Calculated properties

At the rev-vdW-DF2 on r2SCAN+rVV10 geometries level, the reaction Si-Si + NH3 → Si-NH2 + H-Si of one molecule with one Si-Si bond in silicon-rich a-SiN:H ([H] = 13 at.%, cell composition Si₅₂N₅₆H₁₆) (at a 2.34 Å bond chosen as representative, where the Si under attack is bound to 3 N and 1 Si and the departing Si to 2 N and 2 Si, the latter's back bonds at 98°, 118° and 121° to the bond) (remark: not checked against measurements; the glass is a bond-switching model; other bonds change too) shows a ΔE(free molecule + empty glass → pre-reaction complex) of 1.07 eV.